CaNi₂F₆ (P3̄1m, trigonal)
functional: r²SCAN+U
shear modulus: 35 GPa
Young's modulus of elasticity: 92 GPa

V₃Al (Pm3̄n, cubic)
functional: r2SCAN meta-GGA
ρ_calc: 5.26 g/cm^3
E_compound − E_competing phases: 96 meV/atom
cohesion energy: 4.58 eV per atom
DOS at EF: 0.90 per eV per atom